We ran SevenNet-l3i5 (machine-learned potential) on a neutral N interstitial in Mg4La2PdAu (Amm2) (32-atom cell, from the pure elements) and found that its ΔEf is -2.07 eV.